Crystal  Symmetry  Method  Result
AgPd3F9  C2/c  r²SCAN  average Bader volume of Ag 24.7 Å3; average Bader volume of Pd 14.0 Å3; average Bader volume of F 14.2 Å3
Ti3C2  Fddd  r²SCAN  average Bader volume of Ti 11.2 Å3; average Bader volume of C 13.6 Å3